Calculated properties

Task: estimate the r2SCAN result for the (100) surface plane of tetragonal AlFe (space group #123) (Fe-terminated, with Al beneath).
Answer: vacuum work function 4.15 eV

Q: What does r2SCAN give for the (100) surface plane of Heusler-type Mn3Si (MnSi-terminated, with 2 Mn beneath)?
A: The vacuum work function is 3.70 eV.

Task: estimate the r2SCAN result for the (100) surface plane of monoclinic Zn2AgMg8 (space group #12) (terminated by a half-occupied layer of Mg, with Mg and MgZn beneath).
Answer: vacuum work function 3.74 eV

Task: estimate the r2SCAN result for the (110) surface of Sc3IrZn2 (space group Cmmm) (ending in Zn over Sc and Ir).
Answer: vacuum work function 3.86 eV

Q: What does r2SCAN give for the (100) surface plane of tetragonal AgPt2Pd3 (space group #123) (terminated by a half-occupied layer of Pt2Ag, with 3 Pd beneath)?
A: The vacuum work function is 4.84 eV.

Q: What does r2SCAN+rVV10 give for the (0001) surface plane of hexagonal PtSrSb (space group #187) (terminated by a half-occupied layer of Sr, with PtSb beneath)?
A: The vacuum work function is 1.82 eV.

Q: What does r2SCAN give for the (10-10) surface plane of ε-Fe2N (space group #162) (terminated by a half-occupied layer of Fe2N, with Fe2N and Fe2N beneath)?
A: The vacuum work function is 4.02 eV.

Q: What does r2SCAN give for the (001) surface plane of monoclinic AlPt2Ca2 (space group #15) (terminated by a half-occupied layer of Al, with Ca beneath)?
A: The vacuum work function is 3.10 eV.

Task: estimate the r2SCAN result for the (10-1) surface of HfZr2C3 (space group C2/m) (ending in HfZr2C3 over HfZr2C3).
Answer: vacuum work function 4.07 eV

Q: What does r2SCAN give for the (110) surface of Ba4Si23 (space group Pm-3n) (ending in 2 Si (out of BaSi4) over 2 Si)?
A: The vacuum work function is 4.02 eV.

Q: What does r2SCAN give for the (10-10) surface plane of hexagonal Ru7Mo (space group #187) (terminated by 2 Ru, with MoRu beneath)?
A: The vacuum work function is 4.70 eV.

Task: estimate the r2SCAN result for the (010) surface plane of orthorhombic Al8Au5La2Si2 (space group #65) (Au-terminated, with 2 Al, Au, 2 Al, Au and 2 Al beneath).
Answer: vacuum work function 4.24 eV

Task: estimate the r2SCAN result for the (100) surface plane of cubic SnP (SnP-terminated, with SnP beneath).
Answer: vacuum work function 4.35 eV

Q: What does r2SCAN give for the (100) surface of SrCaPd2Sn4 (space group Amm2) (ending in half a plane of SrPd over Sn)?
A: The vacuum work function is 2.69 eV.

Task: estimate the r2SCAN result for the (101) surface plane of orthorhombic Y3Ge5 (space group #43) (terminated by 2 Ge, with Y beneath).
Answer: vacuum work function 3.76 eV

Q: What does r2SCAN give for the (100) surface plane of tetragonal InMgSc6 (space group #123) (Sc2MgIn-terminated, with 4 Sc beneath)?
A: The vacuum work function is 3.24 eV.

Task: estimate the r2SCAN result for the (100) surface of MgAg2In (space group Fm-3m) (ending in 2 Ag over MgIn).
Answer: vacuum work function 4.05 eV

Task: estimate the r2SCAN result for the (001) surface plane of tetragonal RhNiP (space group #129) (Rh-terminated, with P beneath).
Answer: vacuum work function 4.46 eV

Q: What does r2SCAN give for the (011) surface plane of orthorhombic FeMn3Ta4 (space group #47) (TaMn-terminated, with TaMn and TaFe beneath)?
A: The vacuum work function is 3.87 eV.

Task: estimate the r2SCAN result for the (001) surface plane of tetragonal Ga3Ru (space group #136) (RuGa-terminated, with Ga beneath).
Answer: vacuum work function 4.39 eV

Q: What does r2SCAN+rVV10 give for the (110) surface plane of tetragonal HfTe4 (space group #124) (Te-terminated, with Te and Hf beneath)?
A: The vacuum work function is 4.55 eV.

Q: What does r2SCAN give for the (101) surface of CaFe2Si2 (space group I4/mmm) (ending in half a plane of Ca over Fe)?
A: The vacuum work function is 2.71 eV.

Q: What does r2SCAN give for the (101) surface plane of tetragonal RuTiYSi2 (space group #119) (Y-terminated, with Ru beneath)?
A: The vacuum work function is 2.82 eV.

Task: estimate the r2SCAN result for the (111) surface plane of B2 AgYb (Yb-terminated, with Ag beneath).
Answer: vacuum work function 2.66 eV